Computed values

Calculations on atomic Al adsorbed on Al/Rh-terminated RhAl(110) precovered with 5.9 P per nm² (1.01 nm² cell) with rev-vdW-DF2 (remark: the surface itself rearranges) yield a minimum adsorbate–surface Al–P distance of 2.36 Å, a minimum adsorbate–surface Al–Rh distance of 2.64 Å and a shortest Al-Al bond length at the adsorbate/surface interface of 2.67 Å.